First-principles data

Within SCAN, AgAlTeSe (space group I212121, orthorhombic) is found to have an alloy formation enthalpy from the I-42d parent compounds AgAlTe2 and AgAlSe2 of 15.04 meV atom⁻¹.